Computed values

* reaction dmap* → CH3CHCH2N(CH3)CH3* + O* on Al-terminated Ni2Al3(10-11), dmap: 1-dimethylamino-2-propoxide: optB88-vdW//rev-vdW-DF2 (remark: the same calculation in rev-vdW-DF2 missed its lab check) E_a from the adsorbed reactant 1.22 eV
* bromine loss from adsorbed SiBr2N(CH3)2 (SiBr2N(CH3)2* → SiBrN(CH3)2* + Br*) on the Si/Ti-terminated C54-TiSi2(131) slab with bulk axes a < b < c: r2SCAN+rVV10//rev-vdW-DF2 (remark: the same calculation in rev-vdW-DF2 missed its lab check; a bond is so stretched that an adsorbate may be little more than its pieces; the path may not begin at the reactant's pose; the top lies below the separated reactants or products) E_a from the adsorbed reactant -0.01 eV
* CH2CHNCH(a) → CHCHNCH(a) + H(a) on the Al-terminated (100) face of NiAl: optB88-vdW//rev-vdW-DF2 (remark: the same calculation in rev-vdW-DF2 missed its lab check) E_a from the adsorbed reactant 0.75 eV
* Rh(CH2CHCH2)(CO)* → Rh(CO)* + CH2CHCH2* on AlCl-precovered (4.9 nm⁻²) Al/Rh-terminated RhAl(110), 1.01 nm² cell: rev-vdW-DF2 (remark: this method missed its lab check on clean surfaces' barriers; an adsorbed state may be short-lived) E_a from the adsorbed reactant 0.54 eV
* elementary step Si2H6* → SiH3SiH2* + H* on Br-covered Mo(110) with 3.6 preadsorbed Br atoms per nm², 1.12 nm² cell: RPBE//rev-vdW-DF2 (remark: an adsorbate has partly split; it may split as it lands; a reactant or product has no intact minimum; further bonds break past the saddle) E_a from the adsorbed reactant 0.05 eV
* bond scission in C2H5* yielding C2H4* + H* on Si-terminated HfSi(210) (axes chosen so that b < c < a): RPBE//rev-vdW-DF2 E_a from the adsorbed reactant 0.54 eV
* the reaction HCl* → Cl* + H* on Si-terminated IrSi(011) (axes b < a < c) precovered with 8.9 Cl per nm², 1.57 nm² cell: rev-vdW-DF2 (remark: this method missed its lab check on clean surfaces' barriers) E_a from the adsorbed reactant 0.16 eV, reverse activation barrier from the separately adsorbed products 0.92 eV, ΔE_a,app (covered − clean), with gas-phase reference states 0.24 eV
* reaction Cu(P(CH3)3)(acac)* → Cu(CH3C(O)CHC(CH2)O)(P(CH3)3)* + H* on Cu(111), acac: acetylacetonate: RPBE//rev-vdW-DF2 (remark: the reactant is unbound in this method, so this means little) E_a from the adsorbed reactant 1.40 eV
* the reaction AlHCl2* → AlHCl* + Cl* on Al/Cu-terminated θ-CuAl2(101): RPBE//rev-vdW-DF2 E_a from the adsorbed reactant 0.16 eV, transition-state energy referenced to the vapor-phase reactant -0.60 eV
* N2H4* → NH2NH* + H* step on the (0001) facet of Ru precovered with 1.3 COD per nm², 1.59 nm² cell, cod: 1,5-cyclooctadiene: rev-vdW-DF2 (remark: this method missed its lab check on clean surfaces' barriers) E_a from the adsorbed reactant 0.80 eV, reverse activation barrier from the separately adsorbed products 1.60 eV
* the reaction TiI4* → TiI3* + I* on Al-terminated γ-TiAl(110) precovered with 8.8 CH3 per nm², 1.37 nm² cell: RPBE//rev-vdW-DF2 (remark: the surface itself rearranges; may include the slab's own magnetism; the layer rearranges into a lower form than its reference; the layer has a lower arrangement that the search missed; counts from the reactant's rearranged layer; the search may have missed a lower arrangement of the layer; may include a further rebuilding of the surface; the layer is metastable; DFT didn't follow the whole path; the reactant is unbound in this method, so this means little) E_a from the adsorbed reactant 0.68 eV
* reaction Ir(EtCp)(chd)* → Ir(chd)* + (EtCp)* on Ir(211) precovered with 7.7 NH per nm², 1.82 nm² cell, chd: 1,3-cyclohexadiene: rev-vdW-DF2 (remark: this method missed its lab check on clean surfaces' barriers; an adsorbate's ring lies on the surface, and has nearly left its metal) E_a from the adsorbed reactant 0.41 eV
* the reaction MoBr* → Mo* + Br* on Si-terminated Mo3Si(110) precovered with 14.8 Si per nm², 1.35 nm² cell: RPBE//rev-vdW-DF2 (remark: the surface itself rearranges; the layer has a lower arrangement that the search missed; the layer rearranges into a higher form than its reference, and a lower one may exist) E_a from the adsorbed reactant 0.64 eV, reverse activation barrier from the separately adsorbed products 0.01 eV
* HCl* → Cl* + H* elementary step on the (111) facet of NiSi2 (Si termination, 15.6 Ni/nm² precoverage), 1.15 nm² cell: rev-vdW-DF2 (remark: this method missed its lab check on clean surfaces' barriers) E_a from the adsorbed reactant 0.06 eV, reverse activation barrier from the separately adsorbed products 0.58 eV, transition-state energy referenced to the vapor-phase reactant -0.35 eV
* dissociation of adsorbed SiH3CH3 into adsorbed SiH2CH3 and adsorbed H on Ni-terminated δ-Ni2Si(100), axes ordered b < a < c, at a CH3 precoverage of 7.6 nm⁻², 1.05 nm² cell: r2SCAN+rVV10//rev-vdW-DF2 (remark: the same calculation in rev-vdW-DF2 missed its lab check on clean surfaces' barriers; the layer rearranges into a higher form than its reference, and a lower one may exist; the search may have missed a lower arrangement of the layer; getting through the layer probably has a higher barrier) E_a from the adsorbed reactant 0.32 eV, transition-state energy referenced to the vapor-phase reactant 0.08 eV
* the reaction SiH2I2* → SiH2I* + I* on Ni/Si-terminated NiSi(111) precovered with 7.8 Ni per nm², 1.16 nm² cell: r2SCAN+rVV10//rev-vdW-DF2 (remark: the same calculation in rev-vdW-DF2 missed its lab check on clean surfaces' barriers; the surface itself rearranges; an adsorbate has partly split; an adsorbed state may be short-lived; it may split as it lands; the path may rise further; only an estimate, as no saddle converged; further bonds break past the saddle) E_a from the adsorbed reactant 0.05 eV
* Rh(acac)3* ⟶ Rh(CH3C(O)CHC(CH2)O)(acac)2* + H* over Rh(211) at an acac precoverage of 1.1 nm⁻², 1.78 nm² cell, acac: acetylacetonate: r2SCAN+rVV10//rev-vdW-DF2 (remark: the same calculation in rev-vdW-DF2 missed its lab check on clean surfaces' barriers; the barrier may be too high, as the path starts above the reactants' lowest state; the slab's lower magnetic state isn't used) E_a from the adsorbed reactant 0.46 eV, ΔE_a,app (covered − clean), with gas-phase reference states 0.42 eV
* reaction ScCp3* → ScCp2* + (Cp)* on Al/Sc-terminated Al3Sc(111) precovered with 6.9 H per nm², 2.03 nm² cell: optB88-vdW//rev-vdW-DF2 (remark: the same calculation in rev-vdW-DF2 missed its lab check on clean surfaces' barriers; the surface itself rearranges; the search may have missed a lower arrangement of the layer; only an estimate, as no saddle converged) E_a from the adsorbed reactant 0.19 eV
* bond-breaking step CH3N(CH3)CHC(CH3)O* → N(CH3)2* + CH3C(CH)O* on η2-CuAl(001) (b < c < a) terminated in Al/Cu: optB88-vdW//rev-vdW-DF2 (remark: the same calculation in rev-vdW-DF2 missed its lab check) E_a from the adsorbed reactant 0.57 eV
* reaction Ni(tmeda)(C2H5)Cl* → Ni(tmeda)Cl* + C2H5* on Ni(111), tmeda: tetramethylethylenediamine: rev-vdW-DF2 (remark: this method missed its lab check; the barrier may be too low, as DFT didn't follow the whole path) E_a from the adsorbed reactant 0.17 eV
* the reaction Si2Cl6* → 2 SiCl3* on Co/Si-terminated CoSi2(110): RPBE//rev-vdW-DF2 (remark: DFT didn't follow the whole path; the reactant is unbound in this method, so this means little) E_a from the adsorbed reactant 0.67 eV
* the reaction Ru(Me-amd)2(CO)2* → Ru(Me-amd)(CO)2* + Me-amd* on Al-terminated RuAl(100) precovered with 13.6 H per nm², 1.61 nm² cell, Me-amd: N,N'-dimethylacetamidinate: optB88-vdW//rev-vdW-DF2 (remark: the same calculation in rev-vdW-DF2 missed its lab check on clean surfaces' barriers; the barrier may be far too high, as the path may not begin at the reactant's lowest pose; DFT didn't follow the whole path) E_a from the adsorbed reactant 1.17 eV
* reaction C2H2* → CHC* + H* on Ru/Si-terminated CsCl-type RuSi(110) with 9.3 SiCl per nm² preadsorbed, 0.97 nm² cell: RPBE//rev-vdW-DF2 (remark: the surface itself rearranges; the layer rearranges into a lower form than its reference; the layer has a lower arrangement that the search missed; the top lies below the separated reactants or products) E_a from the adsorbed reactant 1.44 eV
* reaction [CH3][N]1[SiH]2[N]([CH3])[C]12[CH3]* → [CH3][N]1[Si]2[N]([CH3])[C]12[CH3]* + H* on Co(0001): optB88-vdW//rev-vdW-DF2 (remark: the same calculation in rev-vdW-DF2 missed its lab check; it probably has a faster way to split) E_a from the adsorbed reactant 0.01 eV, transition-state energy referenced to the vapor-phase reactant -3.32 eV
* decomposition of chemisorbed or physisorbed H2O to surface-bound OH and H on Hf/N-terminated HfN(100): r2SCAN+rVV10//rev-vdW-DF2 (remark: the same calculation in rev-vdW-DF2 missed its lab check) E_a from the adsorbed reactant 0.33 eV, transition-state energy referenced to the vapor-phase reactant -0.57 eV
* reaction NbI5* → NbI4* + I* on Si-terminated NbSi2(10-12) precovered with 5.2 I per nm², 1.53 nm² cell: rev-vdW-DF2 (remark: this method missed its lab check on clean surfaces' barriers; it may split as it lands; only an estimate, as no saddle converged) E_a from the adsorbed reactant 0.09 eV
* reaction CH* → C* + H* on Co/Si-terminated CoSi(100) precovered with 15.4 Si per nm², 1.17 nm² cell: r2SCAN+rVV10//rev-vdW-DF2 (remark: the same calculation in rev-vdW-DF2 missed its lab check on clean surfaces' barriers; the slab's lower magnetic state isn't used) E_a from the adsorbed reactant 2.21 eV, ΔE_a,app (covered − clean), with gas-phase reference states -0.70 eV
* reaction Al(CH3CH(CH2)CH3)2(Cp)* → Al(CH3CH(CH2)CH3)(Cp)* + CH3CH(CH2)CH3* on Al-terminated D023-ZrAl3(110): optB88-vdW//rev-vdW-DF2 (remark: the same calculation in rev-vdW-DF2 missed its lab check) E_a from the adsorbed reactant 0.15 eV, transition-state energy referenced to the vapor-phase reactant -1.27 eV